Compound, Space group, Method, Formation energy [eV per atom]
sodium gold hydride (Na₂AuH₅), I4mm, PBEsol+D3, -0.12